Relaxed structures from a DFT study of Mn on W's site at the 1/2⟨111⟩ 71° mixed dislocation in W (Im-3m)

They can include metastable forms and reference structures, such as a clean host or a free molecule. Learned potentials proposed many of the starting structures, and made any amorphous part.

The defect in the dipole's cell (MnW608), relaxed in PBEsol with the first 417 atoms held:
609
Lattice="37.532 0 -0.4553 1.2473 31.2353 0.4388 0 0 8.1959" pbc="T T T"
W 36.922 8.81 -0.157
W 33.022 10.916 -0.154
W 36.726 13.341 -0.213
W 25.342 1.913 -0.13
W 33.29 2.059 -0.055
W 29.279 4.149 -0.1
W 21.42 4.219 -0.142
W 37.208 4.397 -0.07
W 25.363 6.362 -0.116
W 33.159 6.452 -0.11
W 17.566 6.561 -0.118
W 29.231 8.595 -0.12
W 21.526 8.669 -0.101
W 25.385 10.83 -0.106
W 17.797 11.057 -0.054
W 37.399 0.061 0.01
W 13.908 8.953 -0.039
W 6.756 9.249 0.12
W 10.371 11.446 0.058
W 6.653 13.708 0.131
W 2.994 11.273 0.212
W 3.523 6.744 0.343
W 3.838 2.419 0.469
W 7.911 0.322 0.568
W 7.907 4.784 0.565
W 15.943 0.062 0.672
W 20.04 2.066 0.737
W 11.978 2.424 0.666
W 35.546 11.012 0.735
W 27.98 1.911 0.811
W 24.043 4.155 0.781
W 31.907 4.207 0.823
W 16.131 4.413 0.751
W 27.957 6.356 0.797
W 20.171 6.474 0.792
W 35.771 6.537 0.798
W 12.288 6.76 0.789
W 24.091 8.611 0.802
W 31.803 8.641 0.783
W 16.423 8.842 0.838
W 27.934 10.818 0.79
W 20.313 10.959 0.836
W 35.968 2.169 0.872
W 12.826 11.303 0.92
W 16.62 13.393 0.892
W 9.076 9.259 1.008
W 9.16 13.718 0.997
W 12.926 15.843 0.955
W 9.161 18.182 1.005
W 5.337 20.39 1.029
W 12.977 20.359 0.983
W 1.452 22.523 1.033
W 9.16 22.655 1.008
W 13.052 24.835 1.013
W 5.264 24.85 1.003
W 1.271 26.945 0.972
W 9.16 27.111 1.008
W 5.193 29.272 0.968
W 13.122 29.267 1.047
W 5.451 11.428 1.072
W 1.678 13.475 1.123
W 5.385 15.907 1.051
W 1.591 18.018 1.079
W 1.912 8.925 1.174
W 2.36 4.516 1.311
W 6.277 6.861 1.318
W 33.258 31.059 1.315
W 2.561 0.18 1.399
W 6.558 2.53 1.437
W 37.383 29.07 1.386
W 10.575 0.283 1.526
W 37.806 20.226 1.523
W 37.581 24.701 1.46
W 14.682 2.297 1.61
W 10.719 4.663 1.593
W 34.229 13.221 1.635
W 37.92 15.684 1.569
W 22.698 1.971 1.667
W 30.627 1.967 1.747
W 26.66 4.128 1.707
W 18.784 4.309 1.671
W 34.549 4.293 1.742
W 22.768 6.404 1.702
W 30.556 6.389 1.712
W 14.949 6.658 1.708
W 26.66 8.584 1.707
W 18.968 8.748 1.732
W 34.368 8.715 1.682
W 30.483 10.849 1.685
W 22.843 10.88 1.731
W 11.452 9.096 1.848
W 15.3 11.17 1.795
W 19.111 13.28 1.779
W 15.421 15.735 1.838
W 7.911 11.514 1.931
W 11.654 13.638 1.864
W 7.902 15.95 1.929
W 11.69 18.141 1.892
W 15.507 20.279 1.878
W 7.886 20.421 1.924
W 4.017 22.598 1.932
W 11.729 22.629 1.912
W 15.649 24.765 1.923
W 7.863 24.883 1.917
W 3.912 27.032 1.891
W 11.777 27.084 1.933
W 7.839 29.327 1.903
W 4.376 9.074 2.019
W 4.16 13.613 1.998
W 4.102 18.114 1.963
W 15.78 29.173 1.978
W 19.877 31.177 2.043
W 0.517 11.131 2.072
W 0.861 6.637 2.158
W 35.952 31.177 2.249
W 5.245 0.282 2.342
W 1.129 2.289 2.257
W 5.096 4.655 2.27
W 9.261 2.533 2.429
W 13.256 0.18 2.469
W 17.369 2.176 2.541
W 9.531 6.867 2.54
W 36.726 13.341 2.519
W 25.342 1.913 2.602
W 29.279 4.149 2.632
W 21.42 4.219 2.59
W 13.451 4.529 2.555
W 25.363 6.362 2.616
W 33.159 6.452 2.622
W 17.566 6.561 2.614
W 29.231 8.595 2.612
W 21.526 8.669 2.631
W 36.922 8.81 2.575
W 25.385 10.83 2.626
W 33.022 10.916 2.578
W 37.399 0.061 2.742
W 33.29 2.059 2.677
W 37.208 4.397 2.662
W 13.908 8.953 2.693
W 17.797 11.057 2.678
W 14.137 13.515 2.74
W 10.371 11.446 2.79
W 10.42 15.925 2.807
W 14.206 18.062 2.78
W 6.628 18.173 2.849
W 10.435 20.409 2.82
W 6.588 22.644 2.835
W 14.294 22.57 2.815
W 2.66 24.786 2.824
W 10.456 24.877 2.831
W 6.541 27.09 2.815
W 2.529 29.18 2.769
W 10.478 29.326 2.844
W 6.756 9.249 2.852
W 2.994 11.273 2.944
W 6.653 13.708 2.863
W 2.88 15.809 2.904
W 2.798 20.323 2.869
W 14.401 27.02 2.856
W 18.451 29.062 2.905
W 3.523 6.744 3.075
W 3.838 2.419 3.201
W 7.911 0.322 3.3
W 7.907 4.784 3.297
W 15.943 0.062 3.404
W 11.978 2.424 3.398
W 27.98 1.911 3.543
W 20.04 2.066 3.469
W 24.043 4.155 3.513
W 16.131 4.413 3.483
W 27.957 6.356 3.529
W 20.171 6.474 3.524
W 35.771 6.537 3.53
W 12.288 6.76 3.521
W 24.091 8.611 3.534
W 31.803 8.641 3.515
W 27.934 10.818 3.522
W 35.546 11.012 3.467
W 35.968 2.169 3.604
W 31.907 4.207 3.555
W 16.423 8.842 3.57
W 20.313 10.959 3.568
W 16.62 13.393 3.624
W 9.076 9.259 3.741
W 12.826 11.303 3.652
W 9.16 13.718 3.729
W 12.926 15.843 3.687
W 9.161 18.182 3.737
W 12.977 20.359 3.715
W 9.16 22.655 3.74
W 13.052 24.835 3.745
W 5.264 24.85 3.735
W 1.271 26.945 3.704
W 9.16 27.111 3.74
W 5.193 29.272 3.7
W 5.451 11.428 3.804
W 5.385 15.907 3.783
W 1.591 18.018 3.811
W 5.337 20.39 3.761
W 1.452 22.523 3.765
W 13.122 29.267 3.779
W 1.912 8.925 3.906
W 1.678 13.475 3.855
W 2.36 4.516 4.043
W 6.277 6.861 4.05
W 33.258 31.059 4.047
W 2.561 0.18 4.131
W 37.383 29.07 4.118
W 6.558 2.53 4.169
W 37.581 24.701 4.192
W 10.576 0.283 4.258
W 14.682 2.297 4.342
W 10.719 4.663 4.325
W 37.92 15.684 4.301
W 37.806 20.226 4.255
W 22.698 1.971 4.399
W 26.66 4.128 4.439
W 18.784 4.309 4.403
W 22.768 6.404 4.434
W 30.556 6.389 4.444
W 14.949 6.658 4.44
W 26.66 8.584 4.439
W 34.368 8.715 4.414
W 30.483 10.849 4.417
W 34.229 13.221 4.367
W 30.627 1.967 4.479
W 34.549 4.293 4.474
W 18.968 8.748 4.464
W 22.843 10.88 4.463
W 15.3 11.17 4.526
W 19.111 13.28 4.511
W 11.452 9.096 4.58
W 11.655 13.638 4.596
W 15.421 15.735 4.57
W 11.69 18.141 4.624
W 15.507 20.279 4.61
W 11.729 22.629 4.644
W 7.863 24.883 4.649
W 3.912 27.032 4.623
W 7.839 29.327 4.635
W 7.911 11.514 4.663
W 4.16 13.613 4.73
W 7.902 15.95 4.661
W 4.102 18.114 4.695
W 7.886 20.421 4.656
W 4.017 22.598 4.664
W 15.649 24.765 4.655
W 11.777 27.084 4.665
W 15.78 29.173 4.71
W 4.376 9.074 4.751
W 0.517 11.131 4.804
W 19.877 31.177 4.775
W 0.861 6.637 4.89
W 1.129 2.289 4.989
W 5.096 4.655 5.002
W 35.952 31.177 4.981
W 5.245 0.282 5.074
W 13.256 0.18 5.201
W 9.261 2.533 5.161
W 25.342 1.913 5.334
W 17.369 2.176 5.273
W 21.42 4.219 5.322
W 13.451 4.529 5.287
W 25.363 6.362 5.348
W 17.566 6.561 5.346
W 9.53 6.866 5.272
W 29.231 8.595 5.344
W 36.922 8.81 5.307
W 33.022 10.916 5.31
W 36.726 13.341 5.251
W 33.29 2.059 5.409
W 29.279 4.149 5.364
W 37.207 4.397 5.394
W 33.159 6.452 5.354
W 21.526 8.669 5.363
W 13.908 8.953 5.425
W 25.385 10.83 5.358
W 17.797 11.057 5.41
W 37.399 0.061 5.474
W 10.371 11.446 5.522
W 14.137 13.515 5.472
W 10.42 15.925 5.539
W 14.206 18.062 5.511
W 14.294 22.57 5.547
W 6.541 27.09 5.547
W 2.529 29.18 5.501
W 6.756 9.249 5.584
W 6.653 13.708 5.595
W 2.88 15.809 5.636
W 6.628 18.173 5.581
W 2.798 20.323 5.601
W 10.435 20.409 5.552
W 6.588 22.644 5.567
W 2.66 24.786 5.556
W 10.456 24.877 5.563
W 14.401 27.02 5.588
W 18.451 29.062 5.637
W 10.478 29.326 5.576
W 2.994 11.273 5.676
W 3.523 6.744 5.807
W 3.838 2.419 5.933
W 7.911 0.322 6.032
W 7.907 4.784 6.029
W 15.943 0.062 6.136
W 11.978 2.424 6.13
W 20.04 2.066 6.201
W 24.043 4.155 6.245
W 16.131 4.413 6.215
W 31.803 8.641 6.246
W 35.546 11.012 6.199
W 27.98 1.911 6.275
W 35.968 2.169 6.336
W 31.907 4.207 6.287
W 27.957 6.356 6.261
W 20.171 6.474 6.256
W 35.771 6.537 6.262
W 12.288 6.76 6.253
W 24.091 8.611 6.266
W 16.423 8.842 6.302
W 27.934 10.818 6.254
W 20.313 10.959 6.3
W 12.826 11.303 6.384
W 16.62 13.393 6.356
W 12.926 15.843 6.419
W 12.977 20.359 6.447
W 1.271 26.945 6.436
W 5.193 29.272 6.432
W 9.076 9.26 6.472
W 5.451 11.428 6.536
W 9.16 13.718 6.46
W 5.385 15.907 6.515
W 1.591 18.018 6.543
W 9.161 18.182 6.469
W 5.337 20.39 6.493
W 1.452 22.523 6.497
W 9.16 22.655 6.472
W 13.052 24.835 6.477
W 5.264 24.85 6.467
W 9.16 27.111 6.472
W 13.122 29.267 6.511
W 1.912 8.925 6.638
W 1.678 13.475 6.587
W 2.36 4.516 6.775
W 6.277 6.861 6.782
W 33.258 31.059 6.779
W 2.561 0.18 6.863
W 6.558 2.53 6.901
W 37.581 24.701 6.924
W 37.383 29.07 6.85
W 10.575 0.283 6.99
W 37.92 15.684 7.033
W 37.806 20.226 6.987
W 22.698 1.971 7.132
W 14.682 2.297 7.074
W 18.784 4.309 7.135
W 10.719 4.663 7.057
W 34.368 8.715 7.146
W 30.483 10.849 7.149
W 34.229 13.221 7.099
W 30.627 1.967 7.211
W 26.66 4.128 7.171
W 34.549 4.293 7.206
W 22.768 6.404 7.166
W 30.556 6.389 7.176
W 14.949 6.658 7.172
W 26.66 8.584 7.171
W 18.968 8.748 7.196
W 22.843 10.88 7.195
W 19.111 13.28 7.243
W 11.452 9.096 7.312
W 15.3 11.17 7.259
W 11.654 13.638 7.328
W 15.421 15.735 7.302
W 15.507 20.279 7.342
W 7.911 11.514 7.395
W 7.902 15.95 7.393
W 4.102 18.114 7.427
W 11.69 18.141 7.356
W 7.886 20.421 7.388
W 4.017 22.598 7.396
W 11.729 22.629 7.376
W 15.649 24.765 7.387
W 7.863 24.883 7.381
W 3.912 27.032 7.355
W 11.777 27.084 7.397
W 15.78 29.173 7.442
W 7.839 29.327 7.367
W 4.376 9.074 7.483
W 0.517 11.131 7.536
W 4.16 13.613 7.462
W 19.877 31.177 7.507
W 0.861 6.637 7.622
W 1.129 2.289 7.721
W 5.096 4.655 7.734
W 35.952 31.177 7.713
W 5.245 0.282 7.806
W 13.256 0.18 7.933
W 9.261 2.532 7.893
W 17.369 2.176 8.005
W 13.451 4.529 8.019
W 9.531 6.866 8.004
W 14.137 13.515 8.204
W 14.206 18.062 8.244
W 2.529 29.18 8.234
W 10.42 15.925 8.271
W 6.628 18.173 8.313
W 2.798 20.323 8.333
W 10.435 20.409 8.284
W 6.588 22.644 8.299
W 14.294 22.57 8.279
W 2.66 24.786 8.288
W 10.456 24.877 8.295
W 14.401 27.02 8.32
W 6.541 27.09 8.279
W 10.478 29.326 8.308
W 2.88 15.809 8.368
W 18.451 29.062 8.369
W 29.192 13.068 -0.136
W 21.614 13.178 -0.066
W 26.369 24.29 0.165
W 22.387 26.699 0.163
W 22.57 31.052 0.246
W 26.566 28.694 0.291
W 30.574 30.957 0.373
W 30.729 26.588 0.451
W 34.692 28.951 0.457
W 35.291 20.115 0.639
W 34.956 24.601 0.555
W 31.717 13.128 0.75
W 35.43 15.558 0.688
W 31.652 17.64 0.712
W 31.37 22.186 0.671
W 24.13 13.097 0.822
W 27.918 15.291 0.783
W 24.163 17.597 0.848
W 27.896 19.728 0.772
W 24.379 22.13 0.849
W 20.399 15.504 0.876
W 16.71 17.961 0.935
W 20.523 20.07 0.918
W 16.856 22.492 0.982
W 20.885 24.579 1.007
W 17.04 26.929 1.043
W 25.13 26.542 1.123
W 21.146 28.937 1.106
W 25.247 30.951 1.191
W 29.264 28.708 1.283
W 29.541 24.379 1.406
W 33.461 26.724 1.404
W 33.877 22.321 1.53
W 34.134 17.772 1.588
W 30.347 19.835 1.63
W 26.66 13.057 1.708
W 30.434 15.338 1.66
W 26.658 17.525 1.712
W 26.723 21.96 1.681
W 22.894 15.395 1.757
W 19.201 17.848 1.821
W 22.995 19.932 1.791
W 19.404 22.398 1.877
W 23.553 24.467 1.929
W 19.697 26.824 1.964
W 23.858 28.797 2.052
W 27.908 30.914 2.148
W 27.922 26.45 2.159
W 31.983 28.822 2.247
W 36.145 26.841 2.329
W 36.421 22.429 2.413
W 32.296 24.495 2.37
W 32.937 15.437 2.54
W 36.623 17.901 2.471
W 32.807 19.98 2.496
W 29.192 13.069 2.596
W 25.4 15.311 2.639
W 29.162 17.54 2.578
W 29.026 22 2.594
W 21.614 13.177 2.666
W 17.91 15.621 2.723
W 21.683 17.723 2.706
W 25.442 19.785 2.653
W 18.027 20.185 2.769
W 21.923 22.284 2.751
W 18.261 24.677 2.832
W 26.327 24.345 2.923
W 22.386 26.699 2.896
W 26.565 28.697 3.023
W 22.569 31.052 2.978
W 30.575 30.957 3.106
W 30.727 26.584 3.18
W 34.692 28.951 3.189
W 34.958 24.601 3.285
W 35.43 15.558 3.42
W 31.652 17.64 3.444
W 35.293 20.113 3.37
W 31.414 22.176 3.419
W 31.717 13.128 3.482
W 27.918 15.291 3.514
W 27.896 19.731 3.512
W 24.13 13.098 3.553
W 20.399 15.505 3.607
W 24.164 17.598 3.581
W 24.372 22.131 3.596
W 16.71 17.961 3.667
W 20.524 20.072 3.651
W 16.856 22.492 3.715
W 20.884 24.579 3.741
W 17.039 26.929 3.775
W 21.146 28.936 3.838
W 25.131 26.547 3.867
W 25.247 30.951 3.922
W 29.263 28.708 4.014
W 29.551 24.376 4.14
W 33.462 26.724 4.135
W 34.134 17.772 4.321
W 33.892 22.318 4.265
W 26.659 13.057 4.441
W 30.434 15.34 4.393
W 26.658 17.523 4.448
W 30.349 19.828 4.371
W 22.893 15.393 4.49
W 22.997 19.937 4.528
W 26.719 21.951 4.463
W 19.201 17.848 4.554
W 19.412 22.399 4.61
W 23.557 24.47 4.664
W 19.698 26.824 4.697
W 23.855 28.801 4.785
W 27.924 26.446 4.894
W 27.909 30.914 4.88
W 31.983 28.822 4.978
W 36.424 22.428 5.146
W 32.301 24.497 5.102
W 36.145 26.841 5.061
W 36.623 17.901 5.203
W 32.809 19.977 5.231
W 29.192 13.068 5.327
W 32.937 15.437 5.272
W 29.161 17.539 5.311
W 29.013 22.011 5.346
W 21.614 13.177 5.398
W 25.4 15.313 5.371
W 21.683 17.724 5.437
W 25.441 19.785 5.394
W 17.91 15.621 5.455
W 18.027 20.186 5.5
W 21.945 22.289 5.492
W 18.261 24.677 5.564
W 22.389 26.699 5.629
W 26.359 24.301 5.681
W 22.569 31.053 5.71
W 26.566 28.696 5.756
W 30.574 30.958 5.837
W 30.735 26.59 5.911
W 34.692 28.951 5.921
W 34.958 24.601 6.019
W 35.294 20.113 6.104
W 31.717 13.129 6.214
W 27.918 15.291 6.247
W 35.429 15.558 6.152
W 31.651 17.641 6.178
W 27.886 19.746 6.247
W 31.409 22.179 6.152
W 24.13 13.098 6.286
W 20.399 15.505 6.34
W 24.164 17.599 6.315
W 16.71 17.961 6.399
W 20.526 20.073 6.382
W 24.45 22.154 6.356
W 16.857 22.492 6.446
W 20.887 24.579 6.472
W 17.04 26.929 6.507
W 25.136 26.543 6.597
W 21.146 28.937 6.57
W 29.263 28.707 6.746
W 25.248 30.951 6.655
W 29.576 24.388 6.87
W 33.462 26.724 6.868
W 33.889 22.318 6.999
W 30.434 15.338 7.124
W 34.134 17.773 7.053
W 30.34 19.839 7.103
W 26.659 13.057 7.173
W 22.893 15.393 7.222
W 26.657 17.525 7.179
Mn 26.703 21.84 7.184
W 19.201 17.848 7.285
W 23.003 19.942 7.256
W 19.406 22.398 7.339
W 23.566 24.463 7.392
W 19.698 26.824 7.428
W 23.855 28.801 7.517
W 27.927 26.441 7.623
W 27.909 30.914 7.613
W 31.983 28.822 7.712
W 32.299 24.496 7.838
W 36.144 26.841 7.794
W 36.622 17.901 7.935
W 36.422 22.429 7.878
W 32.937 15.438 8.004
W 29.161 17.54 8.04
W 32.805 19.982 7.962
W 28.917 22.044 8.014
W 25.401 15.313 8.103
W 25.453 19.805 8.111
W 17.91 15.621 8.187
W 21.683 17.725 8.168
W 18.026 20.185 8.232
W 21.924 22.286 8.214
W 18.261 24.678 8.296
